Computed values

r2SCAN+U shifted to the HSE06 gap gives rhombohedral V2TiAlO6 (space group No. 146) a real part of the refractive index at 589 nm with the electric field perpendicular to c of 2.86 and a refractive index at 589 nm for light polarized along c of 2.39.
r2SCAN shifted to the HSE06 gap predicts that rhombohedral WCa2SrO6 (space group No. 148) has a real part of the refractive index at 589 nm with the electric field perpendicular to c of 2.02 and a refractive index at 589 nm for light polarized along c of 2.05.
r2SCAN shifted to the HSE06 gap gives Mg2Ga3CrS8 (space group R-3m) a real part of the refractive index at 589 nm with the electric field perpendicular to c of 2.66 and a refractive index at 589 nm for light polarized along c of 2.74.
r2SCAN+U shifted to the HSE06 gap gives monoclinic CoBaTeO6 (space group No. 5) a refractive index at 589 nm at 13° to the c axis of 2.05, a refractive index at 589 nm for light polarized at 13° to a of 2.22 and a refractive index along the b axis at 589 nm of 2.25.
r2SCAN shifted to the HSE06 gap gives monoclinic VMn3Mg2S8 (space group No. 12) a n(589 nm) nearly ⊥ bc of 1.50, a refractive index along the b axis at 589 nm of 2.38 and a refractive index at 589 nm at 7° to the c axis of 2.85.
r2SCAN+U+rVV10 shifted to the HSE06 gap predicts that monoclinic FeTl2Cl4 (space group No. 4) has a refractive index along the b axis at 589 nm of 1.98, a n(589 nm) for E ⊥ bc of 2.01 and a refractive index at 589 nm for light polarized along c of 2.05.
r2SCAN shifted to the HSE06 gap predicts that rhombohedral BaCaSe2O8 (space group No. 148) has a real part of the refractive index at 589 nm with the electric field perpendicular to c of 1.74 and a refractive index at 589 nm for light polarized along c of 1.72.
r2SCAN shifted to the HSE06 gap predicts that CuInPuS3 (space group Cmcm) has a refractive index for 589 nm light polarised parallel to the a-axis of 3.07, a refractive index along the b axis at 589 nm of 2.98 and a refractive index at 589 nm for light polarized along c of 2.27.
r2SCAN+U shifted to the HSE06 gap gives orthorhombic PdNiNa2F8 (space group No. 65) a refractive index for 589 nm light polarised parallel to the a-axis of 1.67, a refractive index along the b axis at 589 nm of 1.63 and a refractive index at 589 nm for light polarized along c of 1.75.
r2SCAN+rVV10 shifted to the HSE06 gap predicts that RbNa2I3 (space group Immm) has a refractive index for 589 nm light polarised parallel to the a-axis of 1.79, a refractive index along the b axis at 589 nm of 1.81 and a refractive index at 589 nm for light polarized along c of 1.81.
r2SCAN+rVV10 shifted to the HSE06 gap gives triclinic C15H17IO3 (space group No. 2) a refractive index at 589 nm in a direction 22° from the b axis of 1.75, a refractive index at 589 nm for light polarized at 48° to a of 1.87 and a refractive index at 589 nm at 27° to the c axis of 1.91.
r2SCAN shifted to the HSE06 gap gives RaBeH4 (space group Ama2) a refractive index for 589 nm light polarised parallel to the a-axis of 1.87, a refractive index along the b axis at 589 nm of 1.84 and a refractive index at 589 nm for light polarized along c of 1.85.